Calculated properties

formula  space group  case  theory  remark  defect formation energy [eV]
B$_3$InN$_4$  P3m1  neutral N vacancy (V$_{N}$) (site 1 of 4), supercell size: 32 atoms, reference: pure elements  PBEsol  -  -2.0
Zn4S2SeTe  P3m1  neutral Zn vacancy (site 1 of 8), 48-atom cell, from the pure elements  PBEsol  -  1.9
HSe$_2$Ta  R3m  neutral Se vacancy (V$_{Se}$) (site 2 of 2), supercell size: 28 atoms, reference: pure elements  HSE06+D3(BJ)  doubtful: it includes the strain energy of another functional's geometry  3.4
RbTlC2O6  R-3  neutral C vacancy, 30-atom cell, from the pure elements  PBEsol  -  5.7
C$_5$Ti$_4$Zr$_2$  R-3m  neutral Ti-on-Zr antisite defect (Ti$_{Zr}$), supercell size: 33 atoms, reference: pure elements  PBEsol  -  0.7
Pt$_2$ScZn  P6$_3$/mmc  neutral Sc interstitial (Sc$_{i}$), supercell size: 32 atoms, reference: pure elements  HSE06  doubtful: it includes the strain energy of another functional's geometry  -1.4
BaO$_8$P$_2$Sc  P-3m1  neutral Li at an interstitial site (Li$_{i}$), supercell size: 36 atoms, reference: pure elements  MACE-MPA-0 (machine-learned potential)  -  -4.8
In4As3Sb  I-42m  neutral As-on-Sb antisite, 32-atom cell, from the pure elements  MACE-MPA-0 (machine-learned potential)  -  -0.3
Ba$_2$Lu$_2$O$_5$  Ima2  neutral O vacancy (V$_{O}$) (site 3 of 3), supercell size: 36 atoms, reference: pure elements  r²SCAN+D3(BJ)  -  6.3
NScZr$_4$  P-1  neutral Zr interstitial (Zr$_{i}$), supercell size: 36 atoms, reference: pure elements  PET-OMAD-S (machine-learned potential)  -  2.9
Dion–Jacobson layered perovskite Ba$_2$CsNb$_3$O$_{10}$  -  neutral Ba vacancy (V$_{Ba}$), supercell size: 32 atoms, reference: pure elements  SOGGA11  doubtful: it includes the strain energy of another functional's geometry  7.8
AuBi$_4$Pd$_2$  R-3m  neutral Pd vacancy (V$_{Pd}$), supercell size: 28 atoms, reference: pure elements  r²SCAN+D3(BJ)  -  1.0
SnSTe  Imma  neutral Te vacancy, 36-atom cell, from the pure elements  r2SCAN  -  0.7
Ge$_7$Mn$_2$Y$_3$  P2/m  neutral Ge vacancy (V$_{Ge}$) (site 2 of 4), supercell size: 24 atoms, reference: pure elements  HSE06  doubtful: it includes the strain energy of another functional's geometry  -2.4
Nb$_2$Si$_2$Ta  P4/mbm  neutral Si vacancy (V$_{Si}$), supercell size: 30 atoms, reference: pure elements  TM  doubtful: it includes the strain energy of another functional's geometry  2.6
Co$_4$Ga$_3$Zn  P4/mmm  neutral Ga-on-Co antisite defect (Ga$_{Co}$) (next to 4 Ga and 4 Zn), supercell size: 32 atoms, reference: pure elements  LDA  doubtful: it includes the strain energy of another functional's geometry  1.1